alpha-Al2O3 (R-3c), Si on Al's site next to a vacancy of O, charge -1, atom: Al with 5 O at 1.87 to 2.07 Å and 1 Si at 2.34 Å, 2.0 Å from the defect by HSE06 ΔSCF on r²SCAN geometries (remark: such values missed their lab check, which had only other elements) => Al 2p core-level shift (CLS) referenced to the ideal bulk crystal -1.79 eV
AlN (aluminum nitride), point defect Tc_Al, charge 0, atom: Al with 4 N at 1.89 to 1.95 Å, 4.6 Å from the defect by HSE06 ΔSCF on r²SCAN geometries (remark: such values missed their lab check, which had only other elements) => Al 2p core-level shift (CLS) referenced to the ideal bulk crystal 0.30 eV